[r2SCAN] (010)-oriented monoclinic YScN2 surface in C2/m, 14.9 Å film: computed bandgap energy = 0.5 eV
[r2SCAN] rhombohedral ordered KTa0.75Nb0.25O3 in R-3m: unit-cell parameter a = 5.645 angstrom, c = 27.66 angstrom